tetragonal WPt (P4/nmm) by HSE06 -> lowest optical phonon at the zone centre (negative if imaginary) 47.81 cm⁻¹
orthorhombic Al2NP (Pmc21), 12 GPa by r2SCAN -> lowest optical phonon at the zone centre (negative if imaginary) 131.6 cm⁻¹, mean lattice thermal conductivity at 300 K 68.45 W/(m K), mean lattice thermal conductivity at 300 K with a single isotope of each element 68.47 W/(m K)
tetragonal TiVCo2Bi2 (P-4m2), lattice parameters set to TiVCo2Sb2 values by r2SCAN -> lowest optical phonon at the zone centre (negative if imaginary) 62.44 cm⁻¹
tetragonal Ba3Sc2Cu2O5Se2 (I4/mmm) by r2SCAN -> lowest optical phonon at the zone centre (negative if imaginary) 20.26 cm⁻¹, mean electronic relative permittivity 5.634, long-wavelength refractive index (mean over directions) 2.374
trigonal HgB2C8N8 (P-3m1), under biaxial strain of -3% in the (0001) plane by PET-MAD-S 1.6+D3(BJ) (machine-learned potential) -> lowest optical phonon at the zone centre (negative if imaginary) 23.55 cm⁻¹
rhombohedral CdMg3Se3Te (R3m) by HSE06 -> lowest optical phonon at the zone centre (negative if imaginary) 56.29 cm⁻¹
orthorhombic zinc zirconate (Pnma) by r2SCAN+D3(BJ)-ATM -> lowest optical phonon at the zone centre (negative if imaginary) -59.37 cm⁻¹, mean electronic relative permittivity 4.808, long-wavelength refractive index (mean over directions) 2.193
trigonal Ge3Sn2S5Se5 (P3m1) by r2SCAN+D3(BJ) -> lowest optical phonon at the zone centre (negative if imaginary) 13.91 cm⁻¹